DFT results

According to DD-RSH-CAM, Se-site Sn (Sn<sub>Se</sub>) in ordered ZnSe<sub>0.25</sub>S<sub>0.75</sub> (P-43m) (an ordered alloy) has a distance from the Sn atom to its nearest neighbour, Zn (charge -1) of 2.51 Å, a displacement of the Sn atom from the lattice site (charge -1) of 0.01 Å, a distance from the Sn atom to its nearest neighbour, Zn (charge -2) of 2.45 Å and a displacement of the Sn atom from the lattice site (charge -2) of 0.02 Å.